Computed values

| Crystal | Case | Theory | Remark | ¹³C hyperfine tensor eigenvalue with the smallest absolute value [MHz] | ¹³C hyperfine tensor eigenvalue with the second-largest absolute value [MHz] | Principal ¹³C hyperfine coupling constant of largest magnitude [MHz] | Core contribution to A_iso(¹³C) [MHz] |
|---|---|---|---|---|---|---|---|
| 3C-SiC | complex formed by boron at the carbon position and boron at the silicon position (B_C–B_Si), 3C polytype, charge +1, spin 1/2, about Cs symmetry, nucleus: C with 4 Si at 1.88 to 1.91 Å, 2.96 Å from the atom with the most spin, mean of 2 alike | HSE06 hybrid DFT | probably depends on the cell's size | 1.34 | 1.64 | 14.4 | -4.67 |